First-principles data

Task: estimate the r²SCAN ΔSCF on r²SCAN+rVV10 geometries result for a surface Ru atom (bonded to H, 6 Al and 4 Ru; level with the adsorbate-free surface's top heavy atom) beside reacted HCOOH (split into CHO2 (on Al and Ru) and H (on Ru)) on bare RuAl(110) surface (adsorption density 1.00 nm⁻²) (remark: its lab check passed, but had no case like this; its calibration, in a metal, may not carry over; other products may be lower).
Answer: Fermi-referenced Ru 3d5/2 XPS binding energy calibrated to a single measured peak 278.60 eV

Task: estimate the r²SCAN ΔSCF on r²SCAN+rVV10 geometries result for a surface Ru atom (bonded to H and 9 Ru; level with the adsorbate-free surface's top heavy atom; one of 2 alike) beside the adsorbed product of the step C5H5* → C5H4* + H* (earlier: Cp is adsorbed alone) on pristine Ru(0001) (adsorption density 0.99 nm⁻²) (remark: its lab check passed, but had no case like this; the product may have lower forms).
Answer: Fermi-referenced Ru 3d5/2 XPS binding energy calibrated to a single measured peak 279.70 eV, Ru 3d5/2 relative binding energy (substrate line set to zero) -0.30 eV, Ru 3d5/2 core-level shift excluding final-state screening, relative to the same line of the substrate -0.22 eV and final-state (screening) contribution to the Ru 3d5/2 binding energy shift from the substrate line -0.08 eV